Computed values

According to HSE06, As1 Ca2 Mg1 Sb1 (Cmc21) has a calculated band gap of 1.7 eV.
According to r2SCAN, Ag4 Cl5 Na1 (I4/mmm) ([001] axis strained uniaxially by -0.75%) has a calculated band gap of 1.8 eV.
According to HISS, Al6 Co1 Ga2 (P-62m) has a calculated band gap of 0.0 eV.
According to HSE06, In3GaP3Sb (R3m) (+3% uniaxial strain along [1-100], other dimensions held) has a calculated band gap of 0.5 eV.
At the HISS+SOC level, Al3 Nb2 Pd6 Ta1 (Cmmm) shows a calculated band gap of 0.0 eV.
According to PBEsol, Bi1 Ca1 I1 Sr1 (R3m) has a calculated band gap of 0.9 eV.
According to rVV10, S5 Sn3 Te1 (P31m) has a calculated band gap of 0.6 eV.
According to HSE06, rhombohedral perovskite LaCuO3 ([11-20] axis strained uniaxially by +2.4%) (remark: doubtful: it relaxed to a cell whose proportions differ from the given one's by over 8%) has a calculated band gap of 0.7 eV.
According to HSE06, In1 Rh2 Ru1 (Fm-3m) has a calculated band gap of 0.0 eV.
At the HSE06 level, As7 Ga6 In1 (R3m) (fixed InGa6P7 cell) shows a calculated band gap of 1.5 eV.
According to HSE06, Al1 Mo1 Ta1 Ti3 (I4/mmm) has a calculated band gap of 0.0 eV.
According to HSE06, CaC2-type BaO2 ([001], [110] shear strain component = +4.5%) has a calculated band gap of 3.8 eV.